Task: estimate the MACE-MPA-0 (machine-learned potential) result for La2PtCu [Amm2, orthorhombic].
Answer: volume 25.5 Å³ per atom

Q: What does DFT-PBEsol give for L12 NbRu3 [Pm-3m]?
A: The volume is 14.3 Å³ per atom.